Formula	Symmetry	Case	Functional	Remark	Result
the gas-phase dissociative ionization e⁻ + TiCl3(OSiH3) → TiCl3⁺ + SiH3O + 2 e⁻	-	-	ωB97M-V//ωB97X-D3(BJ)	not checked against measurements	thermochemical threshold energy at 0 K 13.67 eV
am-Al2O3 with a surface OH concentration of 7.2 per nm²	-	C atom (bonded to 3 H and Ga; one of 3 alike) of intact adsorbed GaMe3, coverage = 0.90/nm2	r2SCAN ΔSCF on r2SCAN+rVV10 geometries	its lab check passed, but had no case like this; one small patch, and a learned potential made the glass; the surface is metastable, as it has a lower form; a bond of the surface opens	core-level C 1s binding energy (from the vacuum level of the adsorbate-free surface, calibrated to one measured line) 288.17 eV
4H-SiC	P63mc	As on Si's site, in its lowest form at each charge	DFT (r2SCAN)	not checked against measurements	relaxation volume (charge +1, Fermi level at the valence band top) 2.1 Å³; relaxation volume (charge +1, Fermi level at the conduction band bottom) 2.5 Å³; slope of the formation energy with tensile biaxial strain in the (001) plane (charge +1, Fermi level at the valence band top) -87 meV/%; slope of the formation energy with tensile strain under uniaxial stress along [100] (charge +1, Fermi level at the valence band top) -35 meV/%
Si–Nb pair (neutral atoms, isolated)	-	lowest state found, E(AB) − E(A) − E(B)	scalar-relativistic Hartree-Fock	not checked against measurements	interaction energy (1.1 Å apart) 72.73 eV; interaction energy (1.2 Å apart) 47.17 eV; interaction energy (1.3 Å apart) 30.96 eV; interaction energy (1.4 Å apart) 20.44 eV; interaction energy (1.5 Å apart) 13.20 eV; interaction energy (1.6 Å apart) 8.419 eV
Si(100)(2×1)-H, one H atop each dimer atom	-	etch step (*Si)2(*SiH)SiH + H2O(g) + H2O(g) → (*Si)2(*SiH)Si(OH) + H2(g) + H2O(g) (H2O replacing H, with a second H2O as the proton's relay), 1.18 nm² surface cell	transition-state theory on HSE06-D3(BJ)//r2SCAN+rVV10	r2SCAN+rVV10 missed its lab check on barriers	log10 of the rate constant of crossing the barrier in s⁻¹ (from the adsorbed state, 25 °C) -9.2; log10 of the rate constant of crossing the barrier in s⁻¹ (from the adsorbed state, 250 °C) -0.9; log10 of the rate constant of crossing the barrier in s⁻¹ (from the adsorbed state, 600 °C) 3.3
splitting of molecularly adsorbed Cl2 into 2 Cl adatoms on the Si-terminated IrSi(011) facet (axes ordered b < a < c)	-	-	harmonic transition-state theory on rev-vdW-DF2	this method missed its lab check on barriers; no saddle, as the path falls straight to the products; a reactant or product has no intact minimum	log10 of the backward rate constant in s⁻¹ (300 °C, per site at unit coverages) -15.4
reaction Ru(PhEt)(chd)* → Ru(cyclo[C(CHCH3)CHCHCHCHCH])(chd)* + H* on Ru(0001) precovered with 3.8 NH per nm²	-	1.59 nm² cell, PhEt: ethylbenzene, chd: 1,3-cyclohexadiene	rev-vdW-DF2	this method missed its lab check on clean surfaces' barriers; any barrier to entering the layer is left out	energy of the transition state relative to the gas-phase reactant -0.90 eV
Si0.5Ge0.5(100)-(2×1) with H-capped dimers (one H per dimer atom) and adsorbed HCHO	-	coverage 0.82 per nm², reacted: CH3O (with H from the surface, on Si)	RPBE-D3//r2SCAN+rVV10	not checked against measurements; one random arrangement of the alloy; other products may be lower	reactive adsorption energy from the gas (negative if exothermic) -1.75 eV
clean Si(001)-(2×1) with a top layer of Ge	-	reaction Pb (adatom) + Ge (top layer) → Pb (top layer) + Ge (adatom) (an adatom's exchange into the top layer), 2.36 nm² surface cell	transition-state theory on r2SCAN+rVV10	not checked against measurements; a spin crossing wasn't calculated; a structure isn't fully relaxed; its electronic state is in doubt	log10 of the rate constant of crossing the barrier in s⁻¹ (400 °C) 2.5; log10 of the rate constant of crossing the barrier in s⁻¹ (600 °C) 5.0; log10 of the rate constant of crossing the barrier in s⁻¹ (800 °C) 6.5; log10 of the rate constant of crossing the barrier in s⁻¹ (1000 °C) 7.6
wurtzite GaN with substitutional Zn on 18.8% of cations, charge-compensated by N vacancies on 6.25% of the N sublattice	-	no applied stress, one SQS realization with cell contents Ga39Zn9N45, uniformly poled (one domain)	r2SCAN+rVV10	-	clamped-ion piezoelectric constant e33 -0.71 C/m²; internal-strain part of the piezoelectric constant e33 1.56 C/m²; clamped-ion elastic constant C33 401 GPa
the gas-phase dissociation tBuCOOH → CH3C(CH2)(CH3)C(O)OH + H	-	parent molecule: pivalic acid	r2SCAN-D4//ωB97X-D3(BJ)	not checked against measurements	bond dissociation energy at 0 K 4.10 eV
gaseous BMe2(AsH3)	-	name: (arsine)dimethylboron	B2GP-PLYP-D3(BJ)//ωB97X-D3(BJ)	not checked against measurements; the neutral has a lower form	vertical ionization energy 5.77 eV; adiabatic ionization energy 5.29 eV; adiabatic electron affinity (the anion is rearranged) 3.40 eV
polar orthorhombic (Pca21) HfO2 with Sn on 6.25% of the cation sites	-	stress-free, one quasi-random Hf30Sn2O64 cell, lowest unconstrained path found for polarization reversal in 32 formula units	r2SCAN+rVV10	not checked against measurements	switching barrier 60.8 meV per formula unit
wurtzite-structure ZnO containing 16.7 at.% sodium and 16.7 at.% aluminum relative to total cations	-	fully relaxed, single Zn32Na8Al8O48 SQS	DFT-PBEsol	the same calculation in HSE06 missed its lab check	computed band gap (counting any defect levels) 0.60 eV
free-standing (111) slab of monoclinic (P21/c) Hf0.5Zr0.5O2 with 3 cation layers	-	Hf and Zr planes interleaved one by one, at the film's relaxed in-plane lattice constants, as-cut reference areas, both faces bare	HSE06 on r2SCAN+rVV10 geometries	not checked against measurements; the k-mesh can miss a band edge	ionisation energy (mean of both faces) 7.92 eV; electron affinity (mean of both faces) 2.40 eV; computed band gap (counting any surface states) 5.52 eV
Ti(CH3NCH2)(N(CH3)2)Cl2 adsorbed on Si-terminated C54-TiSi2(111)	-	-	RPBE//rev-vdW-DF2	the same calculation in rev-vdW-DF2 missed its lab check	formation energy (against Ti(s), CH4(g), NH3(g), HCl(g) and H2(g)) 2.21 eV